Simulation summary

With r2SCAN+rVV10, we obtain for the (210) surface of tetragonal KTl5In6Se12 [P4/nbm] a surface energy of 0.39 J/m2. Calculations on the (13-2) surface of monoclinic NaNi2CoO6 [Cm] (NM calculation) with r2SCAN+U+rVV10 (remark: may be polar) yield a surface energy of 1.40 J/m2. Calculations on the (101) surface of orthorhombic Hf3Ge2As4 [Pnma] with r2SCAN+rVV10 yield a surface energy of 1.37 J/m2. Calculations on the (132) surface of orthorhombic Sr5As2Te2 [Cmcm] with r2SCAN+rVV10 yield a surface energy of 0.62 J/m2. Calculations on the (001) surface of orthorhombic IrPd2BiSbTe [Pnma] with DFT (PBEsol) yield a surface energy of 0.70 J/m2. Calculations on the (11-23) surface of PbHgS2 [R-3m] with r2SCAN+rVV10 (remark: perhaps lowered by a distortion) yield a surface energy of 0.38 J/m2. With r2SCAN meta-GGA, we obtain for the (210) surface of beta-zinc phosphate a surface energy of 0.56 J/m2. Calculations on the (010) surface of orthorhombic GdGa [Cmcm] with r2SCAN meta-GGA yield a surface energy of 0.83 J/m2. With DFT (PBEsol), we obtain for the (101) surface of orthorhombic VSeS [Imma] a surface energy of 0.40 J/m2. With r2SCAN meta-GGA, we obtain for the (111) surface of tetragonal Ba2CdS2F2 [P4_2/nmc] a surface energy of 0.54 J/m2. Calculations on the (101) surface of Mn3B [P42/n] with r2SCAN meta-GGA yield a surface energy of 2.18 J/m2. With r2SCAN+rVV10, we obtain for the (110) surface of cubic Rh2Pd6ZnIn7 [Fd-3m] a surface energy of 1.29 J/m2.